DFT results

Bi1 O2 Sb3 Sr8 [Amm2, No. 38]
functional: r²SCAN
remark: doubtful: a reported test of magnetic order or of stability may not show what is said of it
energy of mixing from Sr4Bi2O and Sr4Sb2O in the I4/mmm structure: -0.763 meV/atom

Bi3 O2 Sb1 Sr8 [Amm2, No. 38]
functional: HSE
remark: doubtful: it includes the strain energy of another functional's geometry
energy of mixing from Sr4Bi2O and Sr4Sb2O in the I4/mmm structure: -2.183 meV/atom